Calculated properties

C dangling-bond center (C occupying an outermost-layer Si site, three back bonds to C) near the interface in model 4 of SiO₂ on the (0001) and (000-1) faces of 4H-SiC, 0.9 Å into the 4H-SiC from interface 1, the Si face, (0001), of 4H-SiC against SiO2, total charge 0, reaction: C-H + HF → C-F + H2 by r2SCAN+rVV10 + transition-state theory with a kT/h prefactor (remark: one path at one site in one model; an end point may not be fully relaxed; more than one step, with one saddle converged; a lower spin state wasn't relaxed; not checked against measurements) => lg(kf/s⁻¹), ZPE-corrected, at 125 °C -32.9, lg(kf/s⁻¹), ZPE-corrected, at 400 °C -13.9, decadic logarithm of the ZPVE-corrected rate constant of the reverse reaction in s⁻¹ at 125 °C -23.9, decadic logarithm of the ZPVE-corrected rate constant of the reverse reaction in s⁻¹ at 400 °C -8.6
N DB with three Ga back bonds near the Si₃N₄/GaN interfaces on the polar faces, 0.9 Å into the GaN from interface 2, the N face, (000-1), of GaN against Si3N4, total charge 0, reaction: N-H + H′2 → N-H′ + HH′ by RPBE + transition-state theory with a kT/h prefactor (remark: one path at one site in one model; not checked against measurements) => lg(kf/s⁻¹), ZPE-corrected, at 125 °C -12.6, lg(kf/s⁻¹), ZPE-corrected, at 400 °C -2.0, decadic logarithm of the ZPVE-corrected rate constant of the reverse reaction in s⁻¹ at 125 °C -3.1, decadic logarithm of the ZPVE-corrected rate constant of the reverse reaction in s⁻¹ at 400 °C 3.7
an O vacancy near the interface of amorphous HfO2 on amorphous InGaZn4O7, 5.5 Å into the amorphous HfO2 from interface 2, total charge +2, reaction: H in the O vacancy + H on a nearby anion → the vacancy + H2 by HSE06 + transition-state theory with a kT/h prefactor (remark: one path at one site in one model; the H2 is bound to the site; more than one step, with one saddle converged; the reactants have a lower arrangement; not checked against measurements) => lg(kf/s⁻¹), ZPE-corrected, at 125 °C -7.9, lg(kf/s⁻¹), ZPE-corrected, at 400 °C 0.9
dangling bond of Si3≡Si• type near the Si(001)/HfSiO₄ interface, 0.5 Å into the Si from interface 2, the lower (001) face of Si against HfSiO4, total charge 0, reaction: Si• + H2 → Si-H + H by HSE06 + transition-state theory with a kT/h prefactor (remark: one path at one site in one model; the released atom ends up bonded, not free; an end point may not be fully relaxed; more than one step, with one saddle converged; this method missed its lab check) => lg(kf/s⁻¹), ZPE-corrected, at 125 °C 1.5, lg(kf/s⁻¹), ZPE-corrected, at 400 °C 6.4
regular Al-O bond near the interface of Al2O3 on As-terminated In0.5Ga0.5As(001), 1.0 Å into the amorphous Al2O3 from interface 1, the upper As-terminated (001) face of In0.5Ga0.5As against Al2O3, total charge 0, reaction: Al-O + H2 → Al-H + H-O by r2SCAN+rVV10 + transition-state theory with a kT/h prefactor (remark: one path at one site in one model; the bonds that change differ from those named; not checked against measurements) => lg(kf/s⁻¹), ZPE-corrected, at 125 °C -15.6, lg(kf/s⁻¹), ZPE-corrected, at 400 °C -3.7, decadic logarithm of the ZPVE-corrected rate constant of the reverse reaction in s⁻¹ at 125 °C 10.4, decadic logarithm of the ZPVE-corrected rate constant of the reverse reaction in s⁻¹ at 400 °C 11.7
threefold-coordinated Ge with two Si and one Ge neighbours and an unpaired dangling bond, near SiO₂ on relaxed Si₀.₅Ge₀.₅(001), 0.9 Å into the Si0.5Ge0.5 from interface 1, total charge +1, reaction: Ge-H + H on an anion → bare Ge + H2 by HSE06 + transition-state theory with a kT/h prefactor (remark: one path at one site in one model; the reactants have a lower arrangement; this method missed its lab check) => lg(kf/s⁻¹), ZPE-corrected, at 125 °C 6.4, lg(kf/s⁻¹), ZPE-corrected, at 400 °C 9.3
V_O defect in the interface region of HfO₂ on Si(001), 0.3 Å into the amorphous HfO2 from interface 1, the upper (001) face of Si against HfO2, total charge 0, reaction: among the atoms of the O vacancy + H2, a step that breaks Si-H, Si-H and O-Hf and forms Si-H and Si-H by HSE06 + transition-state theory with a kT/h prefactor (remark: one path at one site in one model; a more direct path may be much lower; not checked against measurements) => lg(kf/s⁻¹), ZPE-corrected, at 125 °C -0.9, lg(kf/s⁻¹), ZPE-corrected, at 400 °C 5.0, decadic logarithm of the ZPVE-corrected rate constant of the reverse reaction in s⁻¹ at 125 °C 2.9, decadic logarithm of the ZPVE-corrected rate constant of the reverse reaction in s⁻¹ at 400 °C 7.2
a Si dangling bond (backed by two Si and one Ge) near the interface of HfO2/SiO2 on Si0.75Ge0.25(001) strained to Si, 0.4 Å into the Si0.75Ge0.25 from interface 1, the upper (001) face of Si0.75Ge0.25 against SiO2, total charge +1, reaction: Si-H + H on an anion → bare Si + H2 by HISS + transition-state theory with a kT/h prefactor (remark: one path at one site in one model; the reactants have a lower arrangement; the same calculation in HSE06 missed its lab check) => lg(kf/s⁻¹), ZPE-corrected, at 125 °C -1.1, lg(kf/s⁻¹), ZPE-corrected, at 400 °C 4.8
a Si dangling bond (backed by three Si) near the interface of SiO2 on Si0.75Ge0.25(001) strained to Si, 0.8 Å into the Si0.75Ge0.25 from interface 2, total charge 0, reaction: Si• + HF → Si-F + H by HSE06 + transition-state theory with a kT/h prefactor (remark: one path at one site in one model; the released atom ends up bonded, not free; not checked against measurements) => lg(kf/s⁻¹), ZPE-corrected, at 125 °C 1.4, lg(kf/s⁻¹), ZPE-corrected, at 400 °C 6.3
O vacancy near the interface between amorphous HfO₂ and monolayer WSe₂, HfO₂ on top, 2.5 Å into the amorphous HfO2 from interface 1, total charge +1, reaction: H in the O vacancy → the vacancy + H on a nearby anion by r2SCAN+rVV10 + transition-state theory with a kT/h prefactor (remark: one path at one site in one model; not checked against measurements) => lg(kf/s⁻¹), ZPE-corrected, at 125 °C -15.5, lg(kf/s⁻¹), ZPE-corrected, at 400 °C -3.6
a regular O atom near the interface of amorphous SiO2 on amorphous InGaZnO4 (model 2), 4.2 Å into the amorphous InGaZnO4 from interface 1, total charge +1, reaction: O-H → H on another O, sought towards the channel's middle by r2SCAN + transition-state theory with a kT/h prefactor (remark: one path at one site in one model; an end point may not be fully relaxed; more than one step, with one saddle converged; not checked against measurements) => lg(kf/s⁻¹), ZPE-corrected, at 125 °C 9.8, lg(kf/s⁻¹), ZPE-corrected, at 400 °C 11.3, decadic logarithm of the ZPVE-corrected rate constant of the reverse reaction in s⁻¹ at 125 °C -0.2, decadic logarithm of the ZPVE-corrected rate constant of the reverse reaction in s⁻¹ at 400 °C 5.4
a Ga dangling bond (backed by three N) near the interface of SiO2 on the polar faces of GaN, 0.7 Å into the GaN from interface 1, the Ga face, (0001), of GaN against SiO2, total charge 0, reaction: Ga-H + HF → Ga-F + H2 by HSE06 + transition-state theory with a kT/h prefactor (remark: one path at one site in one model; the H2 is bound to the site; an end point may not be fully relaxed; more than one step, with one saddle converged; not checked against measurements) => lg(kf/s⁻¹), ZPE-corrected, at 125 °C 9.4, lg(kf/s⁻¹), ZPE-corrected, at 400 °C 11.1
Si dangling bond back-bonded to three Si atoms near the SiO₂/Si(001) interface (model 3), 0.8 Å into the Si from interface 2, total charge +1, reaction: Si-H + H in a bond of the channel → bare Si + H2 by HSE06 + transition-state theory with a kT/h prefactor (remark: one path at one site in one model; the H2 is bound to the site; the reactants have a lower arrangement; this method missed its lab check) => lg(kf/s⁻¹), ZPE-corrected, at 125 °C 3.1, lg(kf/s⁻¹), ZPE-corrected, at 400 °C 7.4
regular Al-O bond near the interface of orthorhombic Hf0.5Zr0.5O2(100) on amorphous Al2O3, 1.1 Å into the amorphous Al2O3 from interface 1, total charge 0, reaction: Al-O + H2 → Al-H + H-O by HISS + transition-state theory with a kT/h prefactor (remark: one path at one site in one model; not checked against measurements) => lg(kf/s⁻¹), ZPE-corrected, at 125 °C 3.8, lg(kf/s⁻¹), ZPE-corrected, at 400 °C 7.8, decadic logarithm of the ZPVE-corrected rate constant of the reverse reaction in s⁻¹ at 125 °C 6.1, decadic logarithm of the ZPVE-corrected rate constant of the reverse reaction in s⁻¹ at 400 °C 9.1
near-interface Si dangling bond (back bonds: 2 N, 1 O) in Si₂N₂O on Si(001), 3.4 Å into the amorphous Si2N2O from interface 2, total charge 0, reaction: Si• + H2 → Si-H + H by RPBE + transition-state theory with a kT/h prefactor (remark: one path at one site in one model; the released atom ends up bonded, not free; not checked against measurements) => lg(kf/s⁻¹), ZPE-corrected, at 125 °C 3.0, lg(kf/s⁻¹), ZPE-corrected, at 400 °C 7.3
O vacancy near the amorphous Al₂O₃/amorphous InGa₃Zn₂O₈ interface, 2.0 Å into the amorphous Al2O3 from interface 1, total charge +2, reaction: H in the O vacancy + H on a nearby anion → the vacancy + H2 by HSE06 + transition-state theory with a kT/h prefactor (remark: one path at one site in one model; not checked against measurements) => lg(kf/s⁻¹), ZPE-corrected, at 125 °C -7.3, lg(kf/s⁻¹), ZPE-corrected, at 400 °C 1.2, decadic logarithm of the ZPVE-corrected rate constant of the reverse reaction in s⁻¹ at 125 °C 6.4, decadic logarithm of the ZPVE-corrected rate constant of the reverse reaction in s⁻¹ at 400 °C 9.3
O vacancy near the amorphous HfO₂/amorphous InGaZnO₄ interface, 2.0 Å into the amorphous InGaZnO4 from interface 2, total charge 0, reaction: the O vacancy + H2 → 2 H on its cations by HISS + transition-state theory with a kT/h prefactor (remark: one path at one site in one model; not checked against measurements) => lg(kf/s⁻¹), ZPE-corrected, at 125 °C 1.6, lg(kf/s⁻¹), ZPE-corrected, at 400 °C 6.4, decadic logarithm of the ZPVE-corrected rate constant of the reverse reaction in s⁻¹ at 125 °C -2.9, decadic logarithm of the ZPVE-corrected rate constant of the reverse reaction in s⁻¹ at 400 °C 3.8
near-interface N-Si2 dangling bond in the Si₃N₄/Si(001) system, 1.6 Å into the amorphous Si3N4 from interface 2, total charge 0, reaction: N-H → bare N + H in a nearby bond by RPBE + transition-state theory with a kT/h prefactor (remark: one path at one site in one model; not checked against measurements) => lg(kf/s⁻¹), ZPE-corrected, at 125 °C -20.2, lg(kf/s⁻¹), ZPE-corrected, at 400 °C -6.4, decadic logarithm of the ZPVE-corrected rate constant of the reverse reaction in s⁻¹ at 125 °C 3.9, decadic logarithm of the ZPVE-corrected rate constant of the reverse reaction in s⁻¹ at 400 °C 7.8
regular network Si-O bond near the interface of a-SiO₂ with an a-La₂O₃ overlayer, 2.7 Å into the amorphous SiO2 from interface 1, total charge 0, reaction: Si-O + a free H atom → Si• + H-O by LC-ωPBE + transition-state theory with a kT/h prefactor (remark: one path at one site in one model; an end point may not be fully relaxed; may include a change elsewhere in the stack; more than one step, with one saddle converged; not checked against measurements) => lg(kf/s⁻¹), ZPE-corrected, at 125 °C 9.3, lg(kf/s⁻¹), ZPE-corrected, at 400 °C 11.0
an N dangling bond (backed by two Si) near the interface of Si4O5N2 on Si(001), 3.7 Å into the amorphous Si4O5N2 from interface 2, total charge 0, reaction: N-H → bare N + H on a nearby anion by HISS + transition-state theory with a kT/h prefactor (remark: one path at one site in one model; not checked against measurements) => lg(kf/s⁻¹), ZPE-corrected, at 125 °C -25.7, lg(kf/s⁻¹), ZPE-corrected, at 400 °C -9.7, decadic logarithm of the ZPVE-corrected rate constant of the reverse reaction in s⁻¹ at 125 °C 8.6, decadic logarithm of the ZPVE-corrected rate constant of the reverse reaction in s⁻¹ at 400 °C 10.6
O monovacancy close to the am-Al₂O₃/beta-Ga₂O₃(2̄01) heterointerface, 0.7 Å into the amorphous Al2O3 from interface 2, total charge +1, reaction: H in the O vacancy → the vacancy + H on a nearby anion by HSE06 + transition-state theory with a kT/h prefactor (remark: one path at one site in one model; not checked against measurements) => lg(kf/s⁻¹), ZPE-corrected, at 125 °C -17.8, lg(kf/s⁻¹), ZPE-corrected, at 400 °C -5.0
dangling bond of Ge3≡Ge• type near the Ge(001)/SiO₂ interface, 0.7 Å into the Ge from interface 1, total charge 0, reaction: Ge• + H2 → Ge-H + H by HSE06 + transition-state theory with a kT/h prefactor (remark: one path at one site in one model; not checked against measurements) => lg(kf/s⁻¹), ZPE-corrected, at 125 °C -5.2, lg(kf/s⁻¹), ZPE-corrected, at 400 °C 2.5
N(Ga)2(Al) dangling-bond defect near the interfaces of Si₃N₄ with the polar faces of Al₀.₂₅Ga₀.₇₅N, 0.8 Å into the Al0.25Ga0.75N from interface 2, the N face, (000-1), of Al0.25Ga0.75N against Si3N4, total charge +1, reaction: N-H + H on an anion → bare N + H2 by r2SCAN + transition-state theory with a kT/h prefactor (remark: one path at one site in one model; an end point may not be fully relaxed; the path dips below its start; more than one step, with one saddle converged; a lower spin state wasn't relaxed; not checked against measurements) => lg(kf/s⁻¹), ZPE-corrected, at 125 °C -51.7, lg(kf/s⁻¹), ZPE-corrected, at 400 °C -25.1
regular network Al-O bond near the interface of a-InGaZnO₄ with an a-Al₂O₃ overlayer, 0.3 Å into the amorphous InGaZnO4 from interface 1, total charge 0, reaction: among the atoms of Al-O + H2, a step that breaks In-O, Zn-O, Zn-O and H-H and forms Zn-O, Zn-H, Zn-O and O-H by HSE06 + transition-state theory with a kT/h prefactor (remark: one path at one site in one model; a more direct path may be much lower; not checked against measurements) => lg(kf/s⁻¹), ZPE-corrected, at 125 °C -9.5, lg(kf/s⁻¹), ZPE-corrected, at 400 °C -0.1, decadic logarithm of the ZPVE-corrected rate constant of the reverse reaction in s⁻¹ at 125 °C 1.9, decadic logarithm of the ZPVE-corrected rate constant of the reverse reaction in s⁻¹ at 400 °C 6.7